DFT results

Compound, Space group, System, Theory, Ionisation energy [eV]
BaSi2-type barium digermanide (101) surface, -, "top layer Ge, then BaGe3, from the bulk band edges", HSE06, 3.89
CuCd2GaSe4 (101) surface, No. 121, "top layer half a layer of Cu, then Se, from the bulk band edges", r2SCAN+rVV10, 5.31
Al2SnS4 (010) surface, No. 66, "top layer half a layer of Sn, then S, from the bulk band edges", HSE06, 5.75
SrRuO3 (SRO), No. 12, "(100) slab, top layer O, then Sr, from the bulk band edges", HSE06, 4.98